DFT results

At the PBEsol level, lithium selenogallate [P$\bar{4}$m2] (remark: doubtful) shows a reciprocal of the direction-averaged inverse hole effective mass of 0.438 m_0.

At the PBEsol level, B1 Cl2 K1 Se3 Zn2 [#155] shows a reciprocal of the direction-averaged inverse hole effective mass of 0.542 m_0.

According to MVS, MgZnCdSeTe$_{2}$ [C2] has a reciprocal of the direction-averaged inverse hole effective mass of 0.416 m_0.

At the r2SCAN+D3(BJ) level, ZrSn$_{2}$S$_{6}$ [R$\bar{3}$] shows a reciprocal of the direction-averaged inverse hole effective mass of 0.731 m_0.

According to PBEsol, LiScSSe [P3m1] has a reciprocal of the direction-averaged inverse hole effective mass of 0.393 m_0, a polycrystalline shear modulus in the Voigt-Reuss-Hill approximation of 12.73 GPa, an E$_{VRH}$ of 35.26 GPa, an elastic stiffness c11 of 103.8 GPa and an elastic stiffness c12 of 32.02 GPa.

According to PBEsol, KScS$_{2}$ [P$\bar{3}$m1] has a reciprocal of the direction-averaged inverse hole effective mass of 0.467 m_0, a polycrystalline shear modulus in the Voigt-Reuss-Hill approximation of 30.84 GPa, an E$_{VRH}$ of 77.28 GPa, an elastic stiffness c11 of 99.20 GPa and an elastic stiffness c12 of 32.75 GPa.

At the r2SCAN+D3(BJ)-ATM level, LuInGa2N4 [I-4] shows a reciprocal of the direction-averaged inverse hole effective mass of 1.541 m_0.

At the PBEsol level, NaAsS$_{2}$ [C2/c] shows a reciprocal of the direction-averaged inverse hole effective mass of 1.212 m_0, a polycrystalline shear modulus in the Voigt-Reuss-Hill approximation of 15.35 GPa, an E$_{VRH}$ of 38.59 GPa, a Poisson's ratio (Voigt–Reuss–Hill average) of 0.257 and an aggregate compressional wave velocity V$_{P}$ of 3.894 km s⁻¹.

At the PBEsol level, AuCuAl$_{2}$Se$_{4}$ [I$\bar{4}$] shows a reciprocal of the direction-averaged inverse hole effective mass of 0.256 m_0, a polycrystalline shear modulus in the Voigt-Reuss-Hill approximation of 21.81 GPa, an E$_{VRH}$ of 59.40 GPa, an elastic stiffness c11 of 91.97 GPa and an elastic stiffness c12 of 60.65 GPa.

At the r²SCAN level, YInSc$_{2}$Ga$_{2}$N$_{6}$ [Cm] shows a reciprocal of the direction-averaged inverse hole effective mass of 1.541 m_0.

According to PBEsol, SrCaCdS$_{3}$ [C2/c] has a reciprocal of the direction-averaged inverse hole effective mass of 0.733 m_0, a polycrystalline shear modulus in the Voigt-Reuss-Hill approximation of 31.12 GPa, an E$_{VRH}$ of 80.07 GPa, a Poisson's ratio (Voigt–Reuss–Hill average) of 0.286 and an aggregate compressional wave velocity V$_{P}$ of 5.054 km s⁻¹.

At the HLE16 level, Pb$_{2}$Zn$_{2}$S$_{3}$Se [R3m] shows a reciprocal of the direction-averaged inverse hole effective mass of 1.236 m_0.

According to MN15-L, AgIn$_{2}$PSe$_{2}$ [I$\bar{4}$m2] has a reciprocal of the direction-averaged inverse hole effective mass of 0.188 m_0.

According to MS0, TiSi$_{4}$C$_{5}$ [I$\bar{4}$] (remark: doubtful) has a reciprocal of the direction-averaged inverse hole effective mass of 1.244 m_0.

According to rVV10, PbGeCl2I2 [P-1] (remark: doubtful) has a reciprocal of the direction-averaged inverse hole effective mass of 1.087 m_0.

According to mTASK, CaInAlSe$_{4}$ [I$\bar{4}$] (remark: doubtful) has a reciprocal of the direction-averaged inverse hole effective mass of 1.666 m_0.

According to vdW-DF-cx, Sc$_{2}$InYN$_{4}$ [R3m] has a reciprocal of the direction-averaged inverse hole effective mass of 0.412 m_0.

At the mTASK level, Na$_{2}$TlInI$_{4}$ [P2/m] shows a reciprocal of the direction-averaged inverse hole effective mass of 0.764 m_0.

At the PBEsol level, CsKRb2Mg4Bi4 [I4mm] shows a reciprocal of the direction-averaged inverse hole effective mass of 0.408 m_0, a polycrystalline shear modulus in the Voigt-Reuss-Hill approximation of 11.78 GPa, an E$_{VRH}$ of 29.29 GPa, an elastic stiffness c11 of 44.43 GPa and an elastic stiffness c12 of 8.26 GPa.

According to OFR2, SrSn$_{4}$Se$_{5}$ [Immm] (remark: doubtful: the gap is so narrow that the bands may be inverted) has a reciprocal of the direction-averaged inverse hole effective mass of 0.103 m_0.

At the PBEsol level, BaLu$_{2}$Se$_{4}$ [Fd$\bar{3}$m] shows a reciprocal of the direction-averaged inverse hole effective mass of 0.733 m_0, an elastic stiffness c11 of 47.99 GPa, an elastic stiffness c12 of 50.18 GPa and an elastic stiffness c44 of 14.49 GPa.

At the LDA level, GaAl$_{6}$P$_{4}$As$_{3}$ [R3m] shows a reciprocal of the direction-averaged inverse hole effective mass of 0.320 m_0.

According to AM05, Ag$_{2}$CdSiSe$_{4}$ [Pmn2$_{1}$] has a reciprocal of the direction-averaged inverse hole effective mass of 0.717 m_0.

At the r²SCAN level, CdHgZnTe$_{3}$ [Cm] shows a reciprocal of the direction-averaged inverse hole effective mass of 0.145 m_0.

At the LDA level, MgZn$_{5}$S$_{4}$Se$_{2}$ [P3m1] shows a reciprocal of the direction-averaged inverse hole effective mass of 0.384 m_0.

At the PBEsol level, KLiZnSe$_{2}$ [I$\bar{4}$m2] (remark: doubtful) shows a reciprocal of the direction-averaged inverse hole effective mass of 0.874 m_0.

At the v2-sregTM level, ordered Ge$_{0.2}$Si$_{0.8}$C [I$\bar{4}$] shows a reciprocal of the direction-averaged inverse hole effective mass of 0.473 m_0.

At the r²SCAN level, Mg$_{2}$CdS$_{2}$Se [Cmc2$_{1}$] shows a reciprocal of the direction-averaged inverse hole effective mass of 0.694 m_0.

At the rVV10 level, La$_{2}$YF$_{3}$Br$_{6}$ [C2/m] (remark: doubtful) shows a reciprocal of the direction-averaged inverse hole effective mass of 1.857 m_0.

According to r2SCAN+SOC, CuHg2AlS4 [I-42m] has a reciprocal of the direction-averaged inverse hole effective mass of 2.802 m_0.

At the PBEsol+D3(BJ) level, ordered InP$_{0.6}$As$_{0.4}$ [I$\bar{4}$m2] (remark: doubtful: the gap is so narrow that the bands may be inverted) shows a reciprocal of the direction-averaged inverse hole effective mass of 0.051 m_0.

According to rMGGAC, KHBr$_{2}$ [C2/c] (remark: doubtful) has a reciprocal of the direction-averaged inverse hole effective mass of 1.477 m_0.